Simulation summary

Q: What does SevenNet-0 (machine-learned potential) give for KAlC$_{2}$O$_{6}$ in R$\bar{3}$, rhombohedral?
A: The bulk modulus is 58 GPa.

Task: estimate the DFT (PBEsol) result for TiV3Rh2Pt2 in Fmmm.
Answer: density of states within about 0.4 eV of the Fermi level 0.979 states/eV per atom, shear modulus (Hill average) 116.2 GPa, Young's modulus (Hill average) 302.1 GPa, highest zone-centre vibration of the computed cell 306.6 cm⁻¹, energy of mixing from V2RhPt and Ti2RhPt in the P4/mmm structure 15.38 meV/atom and Poisson's ratio (Hill average) 0.299

Q: What does PET-OMat-S (machine-learned potential) give for ordered Pb$_{2}$CdSe$_{0.5}$Te$_{2.5}$ in P3m1, trigonal?
A: The lowest optical phonon at the zone centre (negative if imaginary) is 10.12 cm⁻¹.

Task: estimate the DFT (r2SCAN) result for Hf2Ti2O in P-3m1.
Answer: lowest optical phonon at the zone centre (negative if imaginary) 75.48 cm⁻¹